## TaNi5 [F-43m]
r²SCAN results
density: 11.37 g/cm³
energy above competing phases: 20 meV/atom
cohesive energy: 5.41 eV/atom
states at Fermi level: 0.68 per eV per atom

## Y₁₀Pt₅Bi [I422]
r²SCAN results
volume: 25.4 Å³ per atom

## Bi₄W₃O₁₅ [Ima2]
r²SCAN results
volume: 13.8 Å³ per atom

## 1T'-TaTe2 [C2/m]
r²SCAN+D4 results
shear modulus: 24 GPa
Young's modulus: 59 GPa

## PtZnAl₄As₄ [I4̄]
HSE results
calculated band gap: 1.41 eV

## La7Bi3O6S9 [Cm]
rev-vdW-DF2 results
volume: 23.5 Å³ per atom

## BiSe [R-3m]
r²SCAN+D4 results
magnetic moment: 0.00 μB per atom

## TbAu₂TlAs₂ [P6₃/mmc]
r²SCAN results
volume: 24.2 Å³ per atom

## LiCuZnGeS4 [I-4]
HSE results
formation energy: -0.79 eV per atom

## Ni₁₁Ge₃Se₂ [I4/mmm]
r²SCAN+rVV10 results
remark: the magnetic order is undecided
largest atomic moment: 0.26 μB
magnetisation: 0.00 T
size of the spin polarisation at Fermi level: 0.00 %
lead of parallel spins over the best other order: -0.8 meV per magnetic atom

## Bi4Si3Se12 [I-43d]
r²SCAN results
magnetic moment: 0.00 μB per atom

## Ni₂Co₃O₈ [C2/m]
r²SCAN results
bulk modulus: 183 GPa